DFT-PBEsol run on Sr3CaRh8 in Cm, neutral Rh vacancy (site 2 of 4), 36-atom cell, from the pure elements finished: defect formation enthalpy ΔHf = 1.11 eV
DFT (r2SCAN) run on tetragonal Ti2Ru3IrAl2 in P4/mmm, Ru(Ti)×, 32-atom cell, from the pure elements finished: defect formation enthalpy ΔHf = 2.75 eV
DFT-PBEsol run on Mo12PtGe3 in Pmmm, neutral Ge vacancy (site 2 of 2), 32-atom cell, from the pure elements finished: defect formation enthalpy ΔHf = 3.53 eV
DFT-PBEsol run on cubic CrRh7 in Fm-3m, Rh(Cr)×, 32-atom cell, Rh-rich finished: defect formation enthalpy ΔHf = 0.05 eV
hybrid DFT (HSE06) run on monoclinic TlGe3SbTe5 in Cm, Tl(i)×, 30-atom cell, from the pure elements (remark: doubtful: it includes the strain energy of another functional's geometry) finished: defect formation enthalpy ΔHf = 1.08 eV
vdW-DF3-opt1 run on Hf3TaC2N2 in Cmmm, neutral Hf vacancy (next to 2 C and 4 N), 32-atom cell, from the pure elements (remark: doubtful: it includes the strain energy of another functional's geometry) finished: defect formation enthalpy ΔHf = 3.52 eV
PBEsol+D3(BJ) run on tetragonal CuIn2AsTe2 in I-4m2, V(As)×, 30-atom cell, from the pure elements (remark: doubtful: it includes the strain energy of another functional's geometry) finished: defect formation enthalpy ΔHf = 2.43 eV
DFT (r2SCAN) run on monoclinic Y3Sc2InN6 in P2/m, Sc(Y)× (site 2 of 2), 24-atom cell, from the pure elements finished: defect formation enthalpy ΔHf = -0.43 eV
MACE-MPA-0 (machine-learned potential) run on monoclinic NbMo3S7Se in Cm, V(Mo)× (next to 5 S and 1 Se), 24-atom cell, from the pure elements (remark: doubtful: it includes the strain energy of another functional's geometry) finished: defect formation enthalpy ΔHf = 5.22 eV
hybrid DFT (HSE06) run on tetragonal TiRuRhZn in P4mm, Zn(Ru)×, 32-atom cell, from the pure elements (remark: doubtful: it includes the strain energy of another functional's geometry) finished: defect formation enthalpy ΔHf = 0.22 eV
DFT-PBEsol run on tetragonal Ti2TaFe in P4/mmm, Ta(Fe)×, 32-atom cell, from the pure elements finished: defect formation enthalpy ΔHf = 2.03 eV
DFT (r2SCAN) run on Fe3H4O2F8 in C2/m, neutral O vacancy, 34-atom cell, from the pure elements (remark: not the ground state) finished: defect formation enthalpy ΔHf = 3.60 eV
SCAN+rVV10 run on Sn4S6SeTe in R3m, neutral S vacancy (site 2 of 2), 24-atom cell, from the pure elements (remark: doubtful: it includes the strain energy of another functional's geometry) finished: defect formation enthalpy ΔHf = 1.70 eV
DFT-PBEsol run on Ca5TaN4F2 in Amm2, neutral Ca vacancy (4-fold site), 36-atom cell, from the pure elements (remark: doubtful: a missing or small moment may come from starting with too little spin, or none) finished: defect formation enthalpy ΔHf = 0.90 eV
DFT (LDA) run on orthorhombic LaY3As4 in Cmmm, As(i)×, 48-atom cell, from the pure elements (remark: doubtful: it includes the strain energy of another functional's geometry) finished: defect formation enthalpy ΔHf = 1.89 eV
AM05 run on trigonal Mg6La2Si3 in P31m, V(Si)×, 66-atom cell, from the pure elements (remark: doubtful: it includes the strain energy of another functional's geometry) finished: defect formation enthalpy ΔHf = 1.77 eV
DFT-PBEsol run on cubic LiTcF6 in Fm-3m, Tc(Li)×, 32-atom cell, from the pure elements finished: defect formation enthalpy ΔHf = 4.38 eV
SevenNet-l3i5 (machine-learned potential) run on rhombohedral MgScAu4Al2 in R-3m, Au(Al)×, 32-atom cell, from the pure elements finished: defect formation enthalpy ΔHf = -0.04 eV
DFT-PBEsol run on orthorhombic Sc2InAl2N5 in Imm2, In(Al)× (site 1 of 2), 50-atom cell, from the pure elements finished: defect formation enthalpy ΔHf = 3.18 eV
r2SCAN+D4 run on monoclinic Sb4SSe3Te2 in Cm, V(Sb)× (site 3 of 4), 30-atom cell, from the pure elements (remark: doubtful: it includes the strain energy of another functional's geometry) finished: defect formation enthalpy ΔHf = 1.65 eV
hybrid DFT (HSE06) run on monoclinic W3MoS7Se in Pm, Se(i)×, 24-atom cell, from the pure elements (remark: doubtful: it includes the strain energy of another functional's geometry) finished: defect formation enthalpy ΔHf = 3.05 eV
DFT (LDA) run on cubic TiRhCu4 in F-43m, Ti(Rh)×, 24-atom cell, from the pure elements (remark: doubtful: it includes the strain energy of another functional's geometry) finished: defect formation enthalpy ΔHf = 0.58 eV
DFT-PBEsol run on cubic Rb2MnI6 in Fm-3m, V(I)×, 36-atom cell, from the pure elements finished: defect formation enthalpy ΔHf = 0.46 eV
DFT-PBEsol run on hexagonal Sc3Pd2In4 in P-6, Pd(Sc)×, 27-atom cell, from the pure elements finished: defect formation enthalpy ΔHf = 1.39 eV
hybrid DFT (HSE06) run on La2AuGa7 in P-4m2, neutral Ga vacancy (site 1 of 5), 30-atom cell, from the pure elements (remark: doubtful: it includes the strain energy of another functional's geometry) finished: defect formation enthalpy ΔHf = 0.76 eV
DFT-PBEsol run on hexagonal Nb2CN in P-6m2, V(N)× (site 1 of 2), 48-atom cell, from the pure elements finished: defect formation enthalpy ΔHf = 3.95 eV
DFT-PBEsol run on Sr2Pt3PdAl4 in P-4m2, neutral Al vacancy (site 1 of 3), 30-atom cell, from the pure elements finished: defect formation enthalpy ΔHf = 2.19 eV
hybrid DFT (HSE06) run on trigonal Cd3ZnS3Te in P3m1, Te(S)× (next to 4 Cd), 32-atom cell, from the pure elements finished: defect formation enthalpy ΔHf = 0.70 eV
DFT (r2SCAN) run on rhombohedral Ta4Mo2RuCo in R-3m, V(Ta)× (next to 1 Co, 4 Mo and 3 Ru), 32-atom cell, from the pure elements finished: defect formation enthalpy ΔHf = 4.59 eV
PET-OMat-S (machine-learned potential) run on hexagonal Co7P4 in P-6m2, V(P)× (8-fold site), 33-atom cell, Co-rich finished: defect formation enthalpy ΔHf = 1.72 eV
hybrid DFT (HSE06) run on rhombohedral Hf6O in R-3, V(O)×, 28-atom cell, O-rich (remark: doubtful: it includes the strain energy of another functional's geometry) finished: defect formation enthalpy ΔHf = 5.95 eV
DFT (r2SCAN) run on tetragonal PdNiGe in P4/nmm, Ge(Pd)×, 24-atom cell, from the pure elements finished: defect formation enthalpy ΔHf = 2.65 eV